Crystal, Space group, System, Theory, Formation energy [eV]
Ti₃WGeSi₇, "P2, monoclinic", "neutral Ti vacancy (V_{Ti}) (next to 10 Si, 2 Ti and 2 W), 36-atom cell, μi = μi(pure element)", DFT (r2SCAN), 3.8